## Pb2SSe, two-dimensional (2D) nanosheet, -0.8% in-plane biaxial strain
r2SCAN results
remark: doubtful
electron affinity (EA): 2.65 eV

## copper(II) chloride (CuCl2), two-dimensional (2D) nanosheet, in-plane uniaxial ε = +1.2%, ⊥ shortest lattice translation
r2SCAN results
electron affinity (EA): 6.29 eV

## ZrSnSSe3, two-dimensional (2D) nanosheet, ΔL/L_0 = +2% along the in-plane direction orthogonal to a shortest lattice vector, other dimensions clamped
HSE06 results
remark: doubtful
electron affinity (EA): 5.67 eV

## antimony selenide (Sb2Se3), two-dimensional (2D) nanosheet
r2SCAN results
electron affinity (EA): 4.29 eV

## AgAs2BiSe6, two-dimensional (2D) nanosheet, lattice parameters set to AgP2BiSe6 values
HSE06@PBE results
remark: doubtful
electron affinity (EA): 4.56 eV

## Ge2Bi2S5, two-dimensional (2D) nanosheet, lattice parameters set to Ge2Bi2Se5 values
HSE06 results
electron affinity (EA): 5.48 eV

## C3NH5Cl, sheet
r2SCAN results
electron affinity (EA): 2.48 eV

## cadmium tin oxide CdSn5O6, two-dimensional (2D) nanosheet, +1.6% in-plane biaxial strain
r2SCAN+rVV10 results
remark: doubtful
electron affinity (EA): 3.17 eV

## Ge2SeTe, two-dimensional (2D) nanosheet, +0.75% in-plane biaxial strain
HLE17 results
remark: doubtful
electron affinity (EA): 4.42 eV

## InB3N2P2, sheet
N12-SX results
remark: doubtful
electron affinity (EA): 3.47 eV

## PbFBr, two-dimensional (2D) nanosheet
LDA results
electron affinity (EA): 4.31 eV

## Al2SeS, two-dimensional (2D) nanosheet
r2SCAN results
electron affinity (EA): 3.87 eV

## B2NAs, two-dimensional (2D) nanosheet
r2SCAN results
electron affinity (EA): 3.86 eV

## USbAsO6, two-dimensional (2D) nanosheet
MGGAC results
remark: doubtful
electron affinity (EA): 4.76 eV

## BiSbTe3, sheet, +2% uniaxial strain along a shortest lattice vector
PBEsol results
electron affinity (EA): 4.50 eV

## tin monosulfide (SnS), two-dimensional (2D) nanosheet, lattice parameters set to SnSe values
LDA results
electron affinity (EA): 3.75 eV

## WMo2S6, sheet, +4.5% biaxial strain in its plane
HISS results
electron affinity (EA): 5.19 eV

## WSeTe, sheet
r2SCAN results
remark: doubtful
electron affinity (EA): 3.33 eV

## ScGeBiTe4, two-dimensional (2D) nanosheet, +3% in-plane biaxial strain
PBEsol results
remark: doubtful
electron affinity (EA): 5.05 eV

## ZrSe3, sheet, +4.8% biaxial strain in its plane
PBEsol results
electron affinity (EA): 4.74 eV

## SnSe, sheet
r2SCAN results
remark: doubtful: it relaxed to a cell whose proportions differ from the given one's by over 8%
electron affinity (EA): 3.26 eV

## BiSb3SeTe5, two-dimensional (2D) nanosheet
LDA results
remark: doubtful
electron affinity (EA): 4.67 eV

## Mo2S2SeTe, two-dimensional (2D) nanosheet
r2SCAN results
remark: doubtful
electron affinity (EA): 4.44 eV

## FeCl3, sheet
r2SCAN results
remark: not the ground state
electron affinity (EA): 6.56 eV

## bismuth oxyiodide (BiOI), two-dimensional (2D) nanosheet, +0.75% in-plane biaxial strain
HSE06@PBE results
electron affinity (EA): 4.66 eV

## SnInSbTe4, sheet
vdW-DF-cx results
remark: doubtful
electron affinity (EA): 4.93 eV

## InGaSSe, two-dimensional (2D) nanosheet, +1.5% in-plane biaxial strain
r2SCAN results
remark: doubtful
electron affinity (EA): 3.64 eV

## GaB3N2P2, sheet, +1% uniaxial strain in its plane, at right angles to a shortest lattice vector
PBEsol results
electron affinity (EA): 3.66 eV

## hafnium zirconium titanium selenide HfZrTi2Se8, two-dimensional (2D) nanosheet, in-plane uniaxial ε = +0.5%, ⊥ shortest lattice translation
N12-SX results
electron affinity (EA): 5.01 eV

## NbSe2Cl2, two-dimensional (2D) nanosheet, in-plane uniaxial ε = +1%, ⊥ shortest lattice translation
HSE12 results
electron affinity (EA): 3.67 eV

## SnMgSSe, sheet, +0.75% biaxial strain in its plane
PBEsol results
remark: doubtful
electron affinity (EA): 4.32 eV

## zinc chloride (ZnCl2), two-dimensional (2D) nanosheet, -0.75% in-plane biaxial strain
PBEsol+U results
electron affinity (EA): 2.78 eV